Compound, Symmetry, Case, Theory, Remark, E_f [eV]
WSeS, P-6m2, "neutral W vacancy (next to 6 Se), 24-atom cell, from the pure elements", DFT (PBEsol), doubtful: it includes the strain energy of another functional's geometry, 4.75
CdHgSeTe, "P3m1, trigonal", "Cd_Hg^0 defect (next to 4 Te), relative to the pure elements, supercell of 48 atoms", DFT-LDA, doubtful: it includes the strain energy of another functional's geometry, -0.35
SnAs, I4mm, "neutral As vacancy, 32-atom cell, Sn-rich", DFT (PBEsol), -, 0.74
Mg3Ga2GeO8, "Cm, monoclinic", "V_O^0 defect (site 1 of 8), relative to the pure elements, supercell of 28 atoms", DFT (PBEsol), -, 4.41